In3Ga2Al3N8 [Pm], C substituting for N (site 5 of 8), 12.5% C; DFT (LDA) (remark: doubtful); theoretical largest spacing between adjacent energy levels near the Fermi level: 0.334 eV
O2Si [I-4m2], Bi_Si defect (site 2 of 2), with 10% bismuth; DFT-PBE; theoretical largest spacing between adjacent energy levels near the Fermi level: 4.204 eV; theoretical ε(lowest unoccupied) − ε(highest occupied): 0.618 eV; vs experiment: undoped O2Si (phase not stated): band gap 9.0 eV (300 K)